Within r²SCAN, an O atom (bonded to 3 In and 1 Zn; 2.43 Å from the defect) at an O vacancy (charge 0; the missing O was bonded to 1 In and 3 Zn; nearest metals In at 1.5 Å, Zn at 2.0 Å, Zn at 2.1 Å, Zn at 2.2 Å and Ga at 3.9 Å) in amorphous InGaZnO4 (remark: such values missed their lab check; a learned potential made the glass) is found to have a quadrupole coupling C_Q of ¹⁷O of -2.35 MHz and a field-gradient asymmetry η of 0.67.